Calculated properties

1. film of cubic InAs(110) on tetragonal AlInAs2(112) [zincblende (110)], lattice match 2: r2SCAN+rVV10 with HSE06 band edges (remark: not checked against measurements) valence band step from the substrate to the film 0.22 eV, conduction band step from the substrate to the film -0.89 eV